DFT results

With SevenNet-l3i5 (machine-learned potential), we obtain for CaLa3Ni2Si2 [No. 1] (remark: doubtful: it relaxed to a cell whose proportions differ from the given one's by over 8%) a formation energy of -0.55 eV atom⁻¹. Calculations on Pb2ZnSeTe2 [No. 139] with HSE06 hybrid DFT (remark: doubtful: it includes the strain energy of another functional's geometry) yield a formation energy of -0.39 eV atom⁻¹. With rVV10, we obtain for Ca2FeO3Br [No. 129] (remark: not the ground state) a formation energy of -2.38 eV atom⁻¹. Calculations on PbAg2AlSe4 [I222] with r2SCAN-L yield a formation energy of -0.50 eV atom⁻¹. With DFT (PBEsol), we obtain for EuPtGe3 [I4mm] a formation energy of -0.72 eV atom⁻¹. With RPA@r2SCAN, we obtain for SrTiSb2 [No. 166] a formation energy of -0.76 eV atom⁻¹. Calculations on CoNi3Cu4 [R3m] with DFT (PBEsol) yield a formation energy of 0.05 eV atom⁻¹. Calculations on Ge2Mg2SeTe3 [No. 156] with MS-B86bl (remark: doubtful: it includes the strain energy of another functional's geometry) yield a formation energy of -0.33 eV atom⁻¹. Calculations on chalcopyrite CdSnAs2 [No. 122] with vdW-DF-C09 (remark: doubtful: it includes the strain energy of another functional's geometry) yield a formation energy of -0.05 eV atom⁻¹. Experimentally, it has a formation enthalpy of -60.7 kJ/mol. Calculations on MnRh2S4 [Fd-3m] with DFT (PBEsol) yield a formation energy of -0.58 eV atom⁻¹. Calculations on Pb2Zn3S4Se [No. 160] with r2SCAN meta-GGA yield a formation energy of -0.70 eV atom⁻¹. With HSE06 hybrid DFT, we obtain for VMoBr6 [No. 148] a formation energy of -1.00 eV atom⁻¹. With HSE06 hybrid DFT, we obtain for MoIr2Co [Amm2] (remark: doubtful) a formation energy of -0.28 eV atom⁻¹. Calculations on MgSn2As2 [No. 166] with HSE06 hybrid DFT yield a formation energy of -0.25 eV atom⁻¹. With r2SCAN+rVV10, we obtain for SnSSe [No. 46] a formation energy of -0.39 eV atom⁻¹. With MACE-MPA-0 (machine-learned potential), we obtain for HfTe5 [No. 63] (remark: doubtful: it includes the strain energy of another functional's geometry) a formation energy of -0.49 eV atom⁻¹.